{"formula": "splitting of surface-bound MoCl into adsorbed molybdenum and chlorine atoms on Mo(111)", "xc": "harmonic transition-state theory on RPBE//rev-vdW-DF2", "log10 of the forward rate constant in s⁻¹ at 200 °C": 7.1, "log10 of the forward rate constant in s⁻¹ at 300 °C": 8.1, "log10 of the forward rate constant in s⁻¹ at 400 °C": 8.7, "log10 of the reverse rate constant in s⁻¹ at 300 °C, per site at unit coverages": 9.8}
{"formula": "surface reaction CCHCHCHCC(ads) + O(ads) → CCHCCHCC(ads) + OH(ads) on Ru(10-15)", "xc": "harmonic transition-state theory on RPBE//rev-vdW-DF2", "remark": "the barrier may be too low, as DFT didn't follow the whole path; the barrier may be far too high, as the path may not begin at the reactant's lowest pose", "log10 of the forward rate constant in s⁻¹ at 200 °C, per site at unit coverages": -12.8, "log10 of the forward rate constant in s⁻¹ at 300 °C, per site at unit coverages": -8.2, "log10 of the forward rate constant in s⁻¹ at 400 °C, per site at unit coverages": -4.9, "log10 of the reverse rate constant in s⁻¹ at 300 °C, per site at unit coverages": -0.5}
{"formula": "the reaction RhH(PF3)* → RhH* + PF3* on Rh(111)", "xc": "harmonic transition-state theory on r2SCAN+rVV10//rev-vdW-DF2", "remark": "the same calculation in rev-vdW-DF2 missed its lab check on barriers; a ligand is bound by another atom than usual; the slab's lower magnetic state isn't used", "log10 of the forward rate constant in s⁻¹ at 200 °C": 11.0, "log10 of the forward rate constant in s⁻¹ at 300 °C": 11.4, "log10 of the forward rate constant in s⁻¹ at 400 °C": 11.7}